Simulation summary

| Compound | Case | Method | min. d(N–Ru), adsorbate N to surface Ru [Å] |
|---|---|---|---|
| HNMe2 adsorbed on Ru(0001), with a quarter layer of O in hcp hollows (2×2) | intact molecule, surface coverage 0.99 nm^-2 | rev-vdW-DF2 | 2.30 |